First-principles data

Formula	Symmetry	System	Method	Remark	Result
gallium(III) nitride	-	(F_i + Zn_Ga) complex, lowest-energy configuration for each charge state	hybrid DFT (HSE06)	not checked against measurements	formation energy change ΔE_form at the VBM for defect charge -1 and a -1.5% hydrostatic change in cell volume 224 meV; formation energy change ΔE_form at the VBM for defect charge -1 and a +1.5% hydrostatic change in cell volume -219 meV; change in defect formation energy at -2% biaxial strain in the (001) plane for charge state -1, with the Fermi level at the VBM 268 meV; change in defect formation energy at -1% strain under uniaxial stress along [100] for charge state -1, most favorable orientation, Fermi level at the VBM 6 meV; change in defect formation energy at +1% strain under uniaxial stress along [100] for charge state -1, most favorable orientation, Fermi level at the VBM -91 meV
alpha-quartz silicon dioxide	-	(Na_i + S_O) complex, lowest-energy configuration for each charge state	hybrid DFT (HSE06)	the supercell may bias an open shell's anisotropy; not checked against measurements	formation energy change ΔE_form of the defect in charge state 0 for a -1.5% hydrostatic change in cell volume 124 meV; formation energy change ΔE_form of the defect in charge state 0 for a +1.5% hydrostatic change in cell volume -111 meV; formation enthalpy change of the defect in charge state 0 with +2% equibiaxial strain in the (001) plane -262 meV; formation energy at -1% strain under [100] uniaxial stress relative to the unstrained crystal, charge state 0, energetically most favourable orientation 46 meV; formation energy at +1% strain under [100] uniaxial stress relative to the unstrained crystal, charge state 0, energetically most favourable orientation -125 meV
aluminium nitride	-	(S_N + Li_Al) complex, lowest-energy configuration for each charge state	hybrid DFT (HSE06)	not checked against measurements	formation energy change ΔE_form at the VBM for defect charge -1 and a -1.5% hydrostatic change in cell volume 251 meV; formation energy change ΔE_form at the VBM for defect charge -1 and a +1.5% hydrostatic change in cell volume -253 meV; change in defect formation energy at -2% biaxial strain in the (001) plane for charge state -1, with the Fermi level at the VBM 675 meV; change in defect formation energy at +2% biaxial strain in the (001) plane for charge state -1, with the Fermi level at the VBM -732 meV; change in defect formation energy at -1% strain under uniaxial stress along [100] for charge state -1, most favorable orientation, Fermi level at the VBM 123 meV; change in defect formation energy at +1% strain under uniaxial stress along [100] for charge state -1, most favorable orientation, Fermi level at the VBM -138 meV
cubic indium sesquioxide	-	(Zn_In + Ge_In) complex, lowest-energy configuration for each charge state	hybrid DFT (HSE06)	not checked against measurements	formation energy change ΔE_form of the defect in charge state 0 for a -1.5% hydrostatic change in cell volume -233 meV; formation energy change ΔE_form of the defect in charge state 0 for a +1.5% hydrostatic change in cell volume 216 meV; change in defect formation energy at -2% biaxial strain in the (001) plane, most favorable orientation, charge state 0 -337 meV; change in defect formation energy at +2% biaxial strain in the (001) plane, most favorable orientation, charge state 0 243 meV; formation energy at -1% strain under [110] uniaxial stress relative to the unstrained crystal, charge state 0, energetically most favourable orientation -86 meV; formation energy at +1% strain under [110] uniaxial stress relative to the unstrained crystal, charge state 0, energetically most favourable orientation 25 meV
C	Fd-3m	Fe on C's site, in its lowest form at each charge	hybrid DFT (HSE06)	-	formation energy change ΔE_form of the defect in charge state 0 for a -1.5% hydrostatic change in cell volume 346 meV; formation energy change ΔE_form of the defect in charge state 0 for a +1.5% hydrostatic change in cell volume -337 meV; change in defect formation energy at -2% biaxial strain in the (001) plane, most favorable orientation, charge state 0 806 meV; change in defect formation energy at +2% biaxial strain in the (001) plane, most favorable orientation, charge state 0 -793 meV; formation energy at -1% strain under [110] uniaxial stress relative to the unstrained crystal, charge state 0, energetically most favourable orientation 198 meV; formation energy at +1% strain under [110] uniaxial stress relative to the unstrained crystal, charge state 0, energetically most favourable orientation -199 meV
beta-Ga2O3	C2/m	Fe on Ga's site next to S on O's site, in its lowest form at each charge	hybrid DFT (HSE06)	the supercell may bias an open shell's anisotropy; not checked against measurements	formation energy change ΔE_form of the defect in charge state 0 for a -1.5% hydrostatic change in cell volume 215 meV; formation energy change ΔE_form of the defect in charge state 0 for a +1.5% hydrostatic change in cell volume -208 meV; formation enthalpy change of the defect in charge state 0 with -2% equibiaxial strain in the (001) plane 267 meV; formation enthalpy change of the defect in charge state 0 with +2% equibiaxial strain in the (001) plane -255 meV; ΔEf (q = 0) at -1% strain under uniaxial stress along [100] 10 meV; ΔEf (q = 0) at +1% strain under uniaxial stress along [100] -10 meV
sinoite (disilicon dinitride oxide)	-	(V_N + B_Si) complex, lowest-energy configuration for each charge state	hybrid DFT (HSE06)	the pair may not be bound; not checked against measurements	formation energy change ΔE_form at the VBM for defect charge -2 and a -1.5% hydrostatic change in cell volume 54 meV; formation energy change ΔE_form at the VBM for defect charge -2 and a +1.5% hydrostatic change in cell volume -48 meV; change in defect formation energy at +2% biaxial strain in the (001) plane for charge state -2, with the Fermi level at the VBM -107 meV; strain-induced shift in formation energy for charge state q = -2 with EF at the valence band maximum, uniaxial stress along [100], ε = -1% 46 meV; strain-induced shift in formation energy for charge state q = -2 with EF at the valence band maximum, uniaxial stress along [100], ε = +1% -66 meV
CuAu-I ordered InGaAs2	P-4m2	(V_Ga + Sn_In) complex, ordered alloy, lowest-energy configuration for each charge state	hybrid DFT (HSE06)	not checked against measurements	formation energy change ΔE_form at the VBM for defect charge -1 and a -1.5% hydrostatic change in cell volume -88 meV; formation energy change ΔE_form at the VBM for defect charge -1 and a +1.5% hydrostatic change in cell volume 62 meV; change in defect formation energy at -2% biaxial strain in the (001) plane for charge state -1, with the Fermi level at the VBM -157 meV; change in defect formation energy at +2% biaxial strain in the (001) plane for charge state -1, with the Fermi level at the VBM 2 meV; formation energy at -1% strain under uniaxial stress along [100] (tetragonal axes) relative to the unstrained crystal, charge state -1, energetically most favourable orientation, Fermi level at the valence band maximum -75 meV; formation energy at +1% strain under uniaxial stress along [100] (tetragonal axes) relative to the unstrained crystal, charge state -1, energetically most favourable orientation, Fermi level at the valence band maximum -24 meV
hexagonal La2O3	P-3m1	N on O's site next to Si on La's site, in its lowest form at each charge	hybrid DFT (HSE06)	not checked against measurements	formation energy change ΔE_form of the defect in charge state 0 for a -1.5% hydrostatic change in cell volume -28 meV; formation energy change ΔE_form of the defect in charge state 0 for a +1.5% hydrostatic change in cell volume 3 meV; formation enthalpy change of the defect in charge state 0 with -2% equibiaxial strain in the (001) plane -522 meV; formation enthalpy change of the defect in charge state 0 with +2% equibiaxial strain in the (001) plane 306 meV; formation energy at -1% strain under [100] uniaxial stress relative to the unstrained crystal, charge state 0, energetically most favourable orientation -44 meV; formation energy at +1% strain under [100] uniaxial stress relative to the unstrained crystal, charge state 0, energetically most favourable orientation 20 meV
rutile stannic oxide	P42/mnm	(Sb_Sn + In_Sn) complex, lowest-energy configuration for each charge state	hybrid DFT (HSE06)	the supercell may bias an open shell's anisotropy; not checked against measurements	formation energy change ΔE_form at the VBM for defect charge +1 and a -1.5% hydrostatic change in cell volume 44 meV; formation energy change ΔE_form at the VBM for defect charge +1 and a +1.5% hydrostatic change in cell volume -46 meV; change in defect formation energy at -2% biaxial strain in the (001) plane for charge state +1, with the Fermi level at the VBM 44 meV; change in defect formation energy at +2% biaxial strain in the (001) plane for charge state +1, with the Fermi level at the VBM -65 meV; strain-induced shift in formation energy for charge state q = +1 with EF at the valence band maximum, uniaxial stress along [100], ε = -1% 1 meV; strain-induced shift in formation energy for charge state q = +1 with EF at the valence band maximum, uniaxial stress along [100], ε = +1% -9 meV
monoclinic hafnium dioxide	P21/c	(Sr_Hf + N_O) complex, lowest-energy configuration for each charge state	hybrid DFT (HSE06)	not checked against measurements	formation energy change ΔE_form at the VBM for defect charge +3 and a -1.5% hydrostatic change in cell volume 254 meV; formation energy change ΔE_form at the VBM for defect charge +3 and a +1.5% hydrostatic change in cell volume -294 meV; change in defect formation energy at -2% biaxial strain in the (001) plane for charge state +3, with the Fermi level at the VBM 312 meV; change in defect formation energy at +2% biaxial strain in the (001) plane for charge state +3, with the Fermi level at the VBM -571 meV; strain-induced shift in formation energy for charge state q = +3 with EF at the valence band maximum, uniaxial stress along [100], ε = -1% 26 meV; strain-induced shift in formation energy for charge state q = +3 with EF at the valence band maximum, uniaxial stress along [100], ε = +1% -58 meV
gallium(III) arsenide	-	(Se_As + C_As) complex, lowest-energy configuration for each charge state	hybrid DFT (HSE06)	-	formation energy change ΔE_form of the defect in charge state 0 for a -1.5% hydrostatic change in cell volume -173 meV; formation energy change ΔE_form of the defect in charge state 0 for a +1.5% hydrostatic change in cell volume 165 meV; change in defect formation energy at -2% biaxial strain in the (001) plane, most favorable orientation, charge state 0 -280 meV; change in defect formation energy at +2% biaxial strain in the (001) plane, most favorable orientation, charge state 0 229 meV; formation energy at -1% strain under [110] uniaxial stress relative to the unstrained crystal, charge state 0, energetically most favourable orientation -70 meV; formation energy at +1% strain under [110] uniaxial stress relative to the unstrained crystal, charge state 0, energetically most favourable orientation 50 meV
hafnium zirconate	Pc	(La_Hf + C_O) complex, ordered alloy, lowest-energy configuration for each charge state	hybrid DFT (HSE06)	not checked against measurements	formation energy change ΔE_form at the VBM for defect charge -1 and a -1.5% hydrostatic change in cell volume 346 meV; formation energy change ΔE_form at the VBM for defect charge -1 and a +1.5% hydrostatic change in cell volume -328 meV; change in defect formation energy at -2% biaxial strain in the (001) plane for charge state -1, with the Fermi level at the VBM 397 meV; change in defect formation energy at +2% biaxial strain in the (001) plane for charge state -1, with the Fermi level at the VBM -362 meV; strain-induced shift in formation energy for charge state q = -1 with EF at the valence band maximum, uniaxial stress along [100], ε = -1% 88 meV; strain-induced shift in formation energy for charge state q = -1 with EF at the valence band maximum, uniaxial stress along [100], ε = +1% -82 meV
α-aluminium oxide	R-3c	(N_O + Mg_Al) complex, lowest-energy configuration for each charge state	hybrid DFT (HSE06)	the supercell may bias an open shell's anisotropy; not checked against measurements	formation energy change ΔE_form at the VBM for defect charge +1 and a -1.5% hydrostatic change in cell volume 206 meV; formation energy change ΔE_form at the VBM for defect charge +1 and a +1.5% hydrostatic change in cell volume -207 meV; change in defect formation energy at -2% biaxial strain in the (001) plane for charge state +1, with the Fermi level at the VBM 560 meV; change in defect formation energy at +2% biaxial strain in the (001) plane for charge state +1, with the Fermi level at the VBM -400 meV; change in defect formation energy at -1% strain under uniaxial stress along [100] for charge state +1, most favorable orientation, Fermi level at the VBM 79 meV; change in defect formation energy at +1% strain under uniaxial stress along [100] for charge state +1, most favorable orientation, Fermi level at the VBM -99 meV
zinc-blende ZnSe	F-43m	Mn on Zn's site, in its lowest form at each charge	hybrid DFT (HSE06)	not checked against measurements	formation energy change ΔE_form of the defect in charge state 0 for a -1.5% hydrostatic change in cell volume 32 meV; formation energy change ΔE_form of the defect in charge state 0 for a +1.5% hydrostatic change in cell volume -32 meV; formation enthalpy change of the defect in charge state 0 with -2% equibiaxial strain in the (001) plane 33 meV; formation enthalpy change of the defect in charge state 0 with +2% equibiaxial strain in the (001) plane -39 meV; ΔEf (q = 0) at -1% strain under uniaxial stress along [110] 9 meV; ΔEf (q = 0) at +1% strain under uniaxial stress along [110] -10 meV
cuprite dicopper oxide	-	(V_Cu + Zn_Cu) complex, lowest-energy configuration for each charge state	hybrid DFT (HSE06)	not checked against measurements	formation energy change ΔE_form of the defect in charge state 0 for a -1.5% hydrostatic change in cell volume -202 meV; formation energy change ΔE_form of the defect in charge state 0 for a +1.5% hydrostatic change in cell volume 180 meV; change in defect formation energy at -2% biaxial strain in the (001) plane, most favorable orientation, charge state 0 -187 meV; change in defect formation energy at +2% biaxial strain in the (001) plane, most favorable orientation, charge state 0 26 meV; formation energy at -1% strain under [110] uniaxial stress relative to the unstrained crystal, charge state 0, energetically most favourable orientation -61 meV; formation energy at +1% strain under [110] uniaxial stress relative to the unstrained crystal, charge state 0, energetically most favourable orientation 3 meV